Computed values

When Cs4Cu3AgPo4 (I-42m) is calculated with PBEsol (remark: doubtful: the cell and its end members may not have kept one structure), the alloy formation enthalpy from the P4/nmm parent compounds CsAgPo and CsCuPo is 6.064 meV atom⁻¹.
When Cs2CuAgPo2 (P-4m2) is calculated with HSE06 (remark: doubtful: it includes the strain energy of another functional's geometry), the alloy formation enthalpy from the P4/nmm parent compounds CsAgPo and CsCuPo is 14.11 meV atom⁻¹.
When Cs4CuAg3Po4 (I-42m) is calculated with PBEsol0 (remark: doubtful: it includes the strain energy of another functional's geometry), the alloy formation enthalpy from the P4/nmm parent compounds CsAgPo and CsCuPo is 4.936 meV atom⁻¹.